Calculated properties

RPBE//r2SCAN+rVV10 run on bare ruthenium(0001), reaction WCl5 → WCl3* + Cl* + Cl* (in which further bonds part too), simulation cell cross-section 1.01 nm² (remark: r2SCAN+rVV10 missed its lab check on barriers) finished: activation barrier relative to the adsorbed state = 0.15 eV, ΔE_TS (vs. separated reactants) = -2.31 eV
RPBE//r2SCAN+rVV10 run on otherwise clean germanium (001)-(2×1) surface whose top atomic layer is silicon, reaction H* + H* → H2(g) (recombinative desorption) at neighbouring atoms of two dimers in one row (Si-H and Si-H), periodic surface cell, 2.56 nm² (remark: r2SCAN+rVV10 missed its lab check on barriers; a bare dimer is flat rather than buckled in some state; a state with two lone dangling bonds may have a lower, spin-polarized form) finished: activation energy barrier (E_a) = 2.04 eV, reverse barrier height with respect to the products in their adsorbed state = 0.24 eV
rev-vdW-DF2//r2SCAN+rVV10 run on amorphous SiO2 functionalized with Si-CH3 at 4.1 groups per nm², etch step (*O)2Si(CH3)2 + HF(g) + HF(g) → (*O)SiF(CH3)2 + *OH + HF(g) (HF breaking the Si-O back bond, with a second HF as the proton's relay), site: Si, initial bonds: O 1.64 Å, O 1.65 Å, C 1.84 Å, C 1.85 Å, bond broken: 1.65 Å, cell area: 1.45 nm² (remark: r2SCAN+rVV10 missed its lab check on barriers; may include the release of crowding strain; one patch of a glass that a learned potential made; one site of one small amorphous model) finished: E_a (from the adsorbed state) = 0.98 eV, transition state energy E_TS referenced to the free reactants = 0.11 eV, energy barrier for the back reaction from the adsorbed product complex = 0.94 eV, overall activation energy (maximum energy rise from any state to any later state, desorption included) = 0.98 eV
RPBE//r2SCAN+rVV10 run on Si(001)-(2×1) with no spectator adsorbates around the reaction site, reaction SiH2Cl* → SiH2* + Cl* (decomposition of an adsorbed fragment; the group's Cl moves to a surface Si atom that is three or more bonds from its site, and its Si atom bonds to a surface Si atom that is two bonds from its site) at the two atoms of one dimer (Si-SiH2Cl and Si-Cl), periodic surface cell, 2.36 nm² (remark: r2SCAN+rVV10 missed its lab check on barriers; a state with two lone dangling bonds may have a lower, spin-polarized form) finished: activation energy barrier (E_a) = 0.84 eV, reverse barrier height E_b,rev = 1.12 eV
r2SCAN+rVV10 run on hydroxylated hexagonal La2O3(0001), with 10.0 OH per nm², reaction O-H* + Ta(NtBu)(NEt2)3 → O-Ta(NtBu)(NEt2)2* + HNEt2 (first ligand exchange), 1.20 nm² cell (remark: this method missed its lab check on barriers; crowded by its periodic images) finished: E_a from the adsorbed state = 0.32 eV, relative energy of the transition state (zero = separated reactants) = -1.28 eV, reverse barrier height with respect to the products in their adsorbed state = 0.17 eV
HSE06-D3(BJ)//r2SCAN+rVV10 run on amorphous Si3N4 surface with 4.3 NH2 nm⁻² and 4.3 NH nm⁻², reaction N-H* + GeCl4 → N-GeCl3* + HCl, simulation cell cross-section 1.16 nm² (remark: r2SCAN+rVV10 missed its lab check on barriers; includes a surface proton's move; its edge-sharing tetrahedra may be unusually reactive; one patch of a glass that a learned potential made; the slab has a lower form) finished: activation barrier relative to the adsorbed state = 0.80 eV
RPBE//r2SCAN+rVV10 run on TiN (100) surface, no adsorbates, etch step *Ti + *NH2 + HBr(g) → *Ti-Br + NH3(g) (HBr turning NH2 into NH3; once the site has reacted with 2 HBr), 1.16 nm^2 surface supercell (remark: not checked against measurements; a barrierless path may exist) finished: activation energy from the initial state = 0.49 eV, apparent activation barrier relative to the separated reactants = 0.26 eV, energy barrier of the back reaction from the adsorbed products = 1.86 eV, overall energy barrier, desorption included (largest energy rise from any state to any later state) = 0.49 eV
RPBE//r2SCAN+rVV10 run on bare W(110), reaction Hf(NEtMe)4 → C12H31HfN4* + H* (by C-H scission; Hf(NEtMe)4 = tetrakis(ethylmethylamido)hafnium), 1.13 nm² cell (remark: r2SCAN+rVV10 missed its lab check on barriers; crowded by its periodic images) finished: activation barrier relative to the adsorbed state = 0.46 eV, ΔE_TS (vs. separated reactants) = 0.90 eV
rev-vdW-DF2//r2SCAN+rVV10 run on Cl-passivated Ge(111), reaction H(g) + Cl* → HCl(g) (abstraction by a radical) at a surface Ge atom, periodic surface cell, 1.25 nm² (remark: r2SCAN+rVV10 missed its lab check on barriers) finished: E_a from the adsorbed state = -0.01 eV, relative energy of the transition state (zero = separated reactants) = -0.05 eV, reverse barrier height with respect to the products in their adsorbed state = 1.21 eV, overall activation energy, largest rise from any state to a later one, with desorption included = 0.14 eV
ωB97M-V//r2SCAN+rVV10 run on amorphous HfO2 with 6.7 OH per nm², reaction O-H* + EtI → O-C2H5* + HI (EtI = iodoethane), 1.19 nm² cell (remark: r2SCAN+rVV10 missed its lab check on barriers; one patch of a glass that a learned potential made; the saddle may be that of another motion) finished: activation barrier relative to the adsorbed state = 1.26 eV, ΔE_TS (vs. separated reactants) = 0.34 eV, largest barrier from a minimum on the path itself = 1.32 eV
rev-vdW-DF2//r2SCAN+rVV10 run on amorphous Al2O3 surface with an OH density of 7.2 nm⁻², reaction O-H* + Mo(PhEt)2 → O-Mo(PhEt)(PhEt·H)* (Mo(PhEt)2 = bis(ethylbenzene)molybdenum) at a full inhibitor layer of acetylacetone (enol) (bound by Hacac + OH* → C5H7O2* + H2O; 3.6 per nm²), less one molecule per cell,, simulation cell cross-section 1.11 nm² (remark: not checked against measurements; a lower path may exist; an unconfirmed saddle; crowded by its periodic images; one patch of a glass that a learned potential made; the slab has a lower form) finished: activation barrier relative to the adsorbed state = 3.18 eV
RPBE//r2SCAN+rVV10 run on clean Si(001)-2×1, strained by −3.0% in its plane, reaction Ga (adatom) + Si (top layer) → Ga (top layer) + Si (adatom) (an adatom's exchange into the top layer), 2.22 nm² cell (remark: not checked against measurements; a bare dimer is flat rather than buckled in some state; a structure isn't fully relaxed) finished: activation energy barrier (E_a) = 1.31 eV, reverse barrier height E_b,rev = 0.58 eV
rev-vdW-DF2//r2SCAN+rVV10 run on bare Pt(111), etch step CHF3(g) → CHF2 (on 1 Pt) + F (on 1 Pt) (CHF3 breaking its C-F bond), 1.07 nm² cell (remark: not checked against measurements; its electronic state is in doubt) finished: E_a from the adsorbed state = 2.12 eV, apparent activation barrier relative to the separated reactants = 1.94 eV, transition-state energy relative to the final state, E_TS − E_FS = 1.56 eV, highest overall barrier between any state and a later state on the energy profile = 2.12 eV
HSE06-D3(BJ)//r2SCAN+rVV10 run on clean silicon (001) 2×1 surface with one tin atom just beneath the site, reaction AsH3(g) → AsH2* + H* (dissociative adsorption) at the two atoms of one dimer (bare Si and bare Si), periodic surface cell, 2.36 nm² (remark: r2SCAN+rVV10 missed its lab check on barriers; the adsorbed state is at another site) finished: E_a from the adsorbed state = 0.71 eV
PBE0-D3(BJ) on r2SCAN+rVV10 geometries run on x = 1.5 composition of a-SiOₓ modeled by Si44O66, reaction Si-Si + H2O → Si-OH + H-Si of one molecule with one Si-Si bond, for the bond with the lowest-energy transition state found (remark: barely checked against measurements; the glass is a bond-switching model; probably about 0.2 eV too low, to judge by coupled cluster on molecules) finished: E_TS − E(lowest state of the molecule beside the bond) = 1.46 eV
r2SCAN+rVV10 run on bare (100)-oriented MgO substrate, etch step SF4(g) → F (on 1 Mg) + SF3 (on 2 Mg and 1 O) (SF4 breaking its S-F bond), supercell cross-section 1.41 nm² (remark: not checked against measurements; a barrierless path may exist; the path starts from an adduct; the saddle covers only a later part of the step) finished: E_a (from the adsorbed state) = 0.60 eV, transition state energy E_TS referenced to the free reactants = -0.88 eV